Computed values

Crystal & Space group & Case & Functional & Remark & ΔE$_f$ [eV] \\
\hline
tetragonal ordered HfGe$_{0.5}$Si$_{0.5}$O$_4$ & I-4, tetragonal & neutral O-site vacancy ($\mathrm{V_{O}}$) (next to 1 Ge), 24-atom cell, from the pure elements & revTPSS & doubtful: it includes the strain energy of another functional's geometry & 3.67 \\
trigonal Al$_2$Ga$_2$N$_3$P & P3m1, trigonal & neutral P-site vacancy ($\mathrm{V_{P}}$), 32-atom cell, from the pure elements & PBEsol & - & 0.07 \\
GeSSe & - & neutral S vacancy in a sheet, 36-atom cell, from the pure elements & SCAN & doubtful: it includes the strain energy of another functional's geometry & 0.65 \\
MnP-type PW & Pnma, orthorhombic & neutral W-site vacancy ($\mathrm{V_{W}}$), 32-atom cell, P-rich & PET-OMAD-S (machine-learned potential) & - & 0.43 \\
tetragonal La$_2$MgNi$_2$ & P4/mbm, tetragonal & neutral Ni-site vacancy ($\mathrm{V_{Ni}}$), 30-atom cell, from the pure elements & PBEsol & doubtful & 0.60 \\
Al3PAs2 & Cc & neutral As vacancy (site 1 of 2), 36-atom cell, from the pure elements & PBE & doubtful: it includes the strain energy of another functional's geometry & 3.76 \\
Zn2SnGeO6 & R3 & neutral Zn-on-Ge antisite, 40-atom cell, from the pure elements & PBE+D3 & doubtful: it includes the strain energy of another functional's geometry & 3.72 \\
AuCu3-type LuPd$_3$ & - & neutral Lu-on-Pd antisite defect ($\mathrm{Lu_{Pd}}$), 32-atom cell, Lu-rich & MACE-MPA-0 (machine-learned potential) & - & -1.07 \\
tetragonal AlLaO$_3$ & I4/mcm, tetragonal & neutral La-site vacancy ($\mathrm{V_{La}}$), 40-atom cell, from the pure elements & PBE & - & 11.88 \\
CdZnSiO4 & I212121 & neutral Zn-on-Si antisite, 28-atom cell, from the pure elements & PBE & doubtful: it includes the strain energy of another functional's geometry & 7.88 \\
hexagonal Mo$_2$NbS$_8$V & P-6m2, hexagonal & neutral vanadium interstitial, 36-atom cell, from the pure elements & r2SCAN & doubtful: it includes the strain energy of another functional's geometry & -1.64 \\
monoclinic Ga$_4$In$_2$PSb$_5$ & Pm, monoclinic & neutral Sb-on-In antisite defect ($\mathrm{Sb_{In}}$) (next to 1 P and 3 Sb), 24-atom cell, from the pure elements & PBE & - & 1.25 \\
rhombohedral CrCuS$_2$ & R3m, rhombohedral & neutral interstitial H atom ($\mathrm{H_{i}}$), 28-atom cell, from the pure elements & r2SCAN & - & 1.01 \\
MnP-type PdSi & Pnma & neutral Pd vacancy, 32-atom cell, Si-rich & LAK & doubtful: it includes the strain energy of another functional's geometry & 1.02 \\
wurtzite AlAs & P63mc & neutral Cu interstitial, 36-atom cell, Al-rich & PBEsol & - & 1.75 \\
monoclinic ordered Hf$_{0.5}$Zr$_{0.5}$S$_2$ & P2/m, monoclinic & neutral Zr-on-Hf antisite defect ($\mathrm{Zr_{Hf}}$), 24-atom cell, from the pure elements & PBE+D3(BJ) & - & 0.10 \\
monoclinic InN$_5$Sc$_3$Y & Cm, monoclinic & neutral N-site vacancy ($\mathrm{V_{N}}$) (next to 1 In and 5 Sc), 30-atom cell, from the pure elements & PBE & doubtful: it includes the strain energy of another functional's geometry & 3.18 \\
WMoN2 & Pmm2 & neutral H interstitial, 32-atom cell, from the pure elements & r2SCAN & doubtful: it includes the strain energy of another functional's geometry & 1.43 \\
NiSi2 & Fm-3m & neutral Ni-on-Si antisite, 24-atom cell, Ni-rich & r2SCAN & doubtful: it includes the strain energy of another functional's geometry & -0.76 \\
rhombohedral GeSb$_2$Se$_4$ & R-3m, rhombohedral & neutral Ge-on-Se antisite defect ($\mathrm{Ge_{Se}}$) (next to 3 Ge and 3 Se), 28-atom cell, from the pure elements & PBEsol & doubtful & 0.15 \\
In3GaN4 & P3m1 & neutral N vacancy (site 3 of 4), 32-atom cell, from the pure elements & PET-OMat-S+D3(BJ) (machine-learned potential) & - & 2.04 \\
orthorhombic Lu$_2$N$_3$Y & Immm, orthorhombic & neutral Y-on-Lu antisite defect ($\mathrm{Y_{Lu}}$), 30-atom cell, from the pure elements & PET-MAD-S 1.6 (machine-learned potential) & - & 0.30 \\
trigonal ordered ZnSe$_{0.5}$Te$_{0.5}$ & P3m1, trigonal & neutral Se interstitial ($\mathrm{Se_{i}}$), 36-atom cell, from the pure elements & PBE & - & 1.46 \\
rock-salt TaC & Fm-3m & neutral O interstitial, 32-atom cell, C-rich & MACE-MPA-0 (machine-learned potential) & - & 2.45 \\